DFT results

We ran r2SCAN on tetragonal Ga$_2$In$_2$Mg in P4/mbm and found that its unscreened Drude plasma frequency ħω_p is 7.96 eV, its minimum unscreened ħω_p over polarizations is 7.48 eV, its lowest-energy plasmon is 12.10 eV, its −ε$_1$/ε$_2$ at 633 nm is 1.6, its solar absorptance of an opaque sample is 14 % and its visible light transmittance of a 10 nm film is 12 %.
When hexagonal GaZn$_3$GdBaO$_7$ in P6$_3$mc is calculated with r2SCAN, the size of the Gd NMR quadrupolar coupling C$_Q$ is 19.5 MHz, the highest NQR transition frequency for Gd is 9.73 MHz, the electric field gradient (EFG) V$_{zz}$ at zinc nuclei is -4.57 ×10²¹ V/m², the EFG asymmetry (Zn) is 0.48, the size of the Zn NMR quadrupolar coupling C$_Q$ is 13.5 MHz and the highest NQR transition frequency for Zn is 3.88 MHz.
We ran r2SCAN on orthorhombic GaAu$_4$Ag$_2$ in Cmmm and found that its imaginary dielectric function ε$_2$ (interband only) at 0.5 eV is 80, its imaginary dielectric function ε$_2$ (interband only) at 0.75 eV is 76, its imaginary dielectric function ε$_2$ (interband only) at 1 eV is 54, its imaginary dielectric function ε$_2$ (interband only) at 1.25 eV is 28, its imaginary dielectric function ε$_2$ (interband only) at 1.5 eV is 15 and its imaginary dielectric function ε$_2$ (interband only) at 2 eV is 10.
When Sc2Ni3Si2 in Pbam is calculated with r2SCAN, the intraband plasma frequency is 2.33 eV, the square root of the mean-square Fermi velocity is 3.03 ×10⁵ m/s, the resistivity–mean free path product (ρλ) is 29.6 ×10⁻¹⁶ Ω m², the ħω_p,min is 1.72 eV, the largest principal plasma frequency is 3.04 eV and the best-axis ρλ is 18.0 ×10⁻¹⁶ Ω m².
When ScRu4Ga3 in Pmmm is calculated with r2SCAN, the imaginary dielectric function ε$_2$ (interband only) at 3 eV is 15 and the imaginary dielectric function ε$_2$ (interband only) at 5 eV is 9.9.
When tetragonal NbBaO$_2$N in P4/mmm is calculated with r2SCAN, the in-plane (ab) electron effective mass is 0.33 m0 and the electron mass parallel to the c-axis is 5.3 m0.
We ran r2SCAN on cubic GaCo$_4$CuS$_8$ in F$\bar{4}$3m and found that its average electron effective mass is 0.95 m0.
We ran r²SCAN+U on trigonal MoPbNaF$_6$ in P$\bar{3}$1c and found that its shortest Mo–F bond length is 2.07 Å, its shortest Na–F bond length is 2.27 Å and its shortest Pb–F bond length is 2.47 Å.
When orthorhombic FeMnGe in Pnma is calculated with r2SCAN, the magnetization M is 1.79 μB/atom.
We ran r²SCAN+rVV10 on Ca3Bi5 in I-4m2 and found that its ratio of absorption cross-section to particle volume for a small sphere suspended in water at wavelengths of 400 to 700 nm is 16 μm²/μm³ and its ratio of absorption cross-section to particle volume for a small sphere suspended in water at wavelengths of 700 to 1350 nm is 3.4 μm²/μm³.
We ran r2SCAN on Ca8CuAu2 in Cm and found that its worst-axis ρ$_{0λ}$ is 28.5 ×10⁻¹⁶ Ω m².
We ran r²SCAN+rVV10 on monoclinic USc$_2$K$_2$Se$_6$ in C2/m and found that its electric field gradient (EFG) V$_{zz}$ at potassium nuclei is -1.63 ×10²¹ V/m², its EFG asymmetry (K) is 0.06, its size of the K NMR quadrupolar coupling C$_Q$ is 2.38 MHz, its highest NQR transition frequency for K is 1.19 MHz, its electric field gradient (EFG) V$_{zz}$ at scandium nuclei is 0.124 ×10²¹ V/m² and its EFG asymmetry (Sc) is 0.72.
We ran r2SCAN on rhombohedral AlZn$_2$MgY$_4$ in R$\bar{3}$m and found that its electric field gradient (EFG) V$_{zz}$ at magnesium nuclei is -0.26 ×10²¹ V/m², its EFG asymmetry (Mg) is 0.00, its size of the Mg NMR quadrupolar coupling C$_Q$ is 1.26 MHz, its highest NQR transition frequency for Mg is 0.378 MHz, its electric field gradient (EFG) V$_{zz}$ at zinc nuclei is 0.66 ×10²¹ V/m² and its EFG asymmetry (Zn) is 0.00.
We ran r2SCAN on monoclinic Al$_3$Ag$_7$Sr$_2$ in P2/m and found that its R(450 nm) is 50 %, its R(550 nm) is 64 %, its R(633 nm) is 73 % and its R(650 nm) is 73 %.
We ran r²SCAN+rVV10 on CdInSbSe in R3m and found that its bulk modulus B$_0$ is 48 GPa.
We ran r2SCAN on hexagonal Al$_3$PdSr$_2$ in P6$_3$/mmc and found that its Pd 4d orbital occupancy per atom is 9.4, its band center ε_4d − E$_F$ of occupied Pd states is -3.33 eV, its Al 3p orbital occupancy per atom is 2.6 and its band center ε_3p − E$_F$ of occupied Al states is -2.34 eV.